Calculated properties

Au12Pd3V (No. 123), neutral palladium-on-gold antisite (site 2 of 5), simulation box of 32 atoms
functional: r2SCAN
average outward movement of the atoms coordinating the defect site: -0.022 Å
maximum change in position of a host atom: 0.036 Å

AlPd4Ca2Ge3 (No. 115), neutral palladium vacancy (site 3 of 3), simulation box of 30 atoms
functional: r2SCAN
average outward movement of the atoms coordinating the defect site: -0.119 Å
maximum change in position of a host atom: 0.193 Å